Simulation summary

Crystal	Space group	System	Functional	Remark	Result
Ir3CuZn4	I4/mmm, #139	-	r2SCAN+SOC	doubtful: it includes the strain energy of another functional's geometry	E_f -0.19 eV/atom
BaSrScBiO6	R3	-	DFT-r2SCAN	doubtful	directionally averaged hole effective mass (harmonic mean) 2.524 m0
6R-TaS2	-	-	HSE06+D3(BJ)	-	DOS within ~0.4 eV of EF 0.403 states/eV per atom
CuInSn (11-20)	R-3m, #166	slab thickness = 4.5 Å	PET-OMat-S (machine-learned potential)	-	surface formation energy 0.52 J m-2
3R-NbSe2	R3m	Ta substituting for Nb, 8.33% Ta	r2SCAN+D3(BJ)	doubtful: the cells may differ in a second way, such as a distortion that only some of them made, so their differences needn't come from the stated change	DOS within ~0.4 eV of EF 0.621 states/eV per atom
HfSn3S7Se	R3m, #160	neutral sulfur-site vacancy (site 2 of 3), relative to the pure elements, supercell of 24 atoms	r2SCAN+D3(BJ)+SOC	doubtful: it includes the strain energy of another functional's geometry	formation energy E_f 1.83 eV
Cs2Ba3Cu2Sb2S10	P-1, #2	antimony-site germanium, sublattice concentration 1/4	DFT-r2SCAN	-	cell length a 7.470 angstrom; b-axis lattice constant 8.975 angstrom; c 9.442 angstrom; avg. dopant–NN distance (3 neighbors) 2.315 angstrom; volume change per atom -0.203 %
AlBrI2	Cm, #8	neutral aluminum interstitial, 36 atoms per supercell	optPBE-vdW	-	total spin moment ms of the cell 1 μB; maximum local spin moment 0.100 μB